DFT results

* NiAs-type SnCu (P63/mmc), Al substituting for Sn, 1 in 16: HSE06 energy of substitution 0.05 eV
* (110)-oriented Ca2AgIn surface (Fm-3m, no. 225), 10.5 Å thick film: r2SCAN surface energy γ 0.65 J m⁻²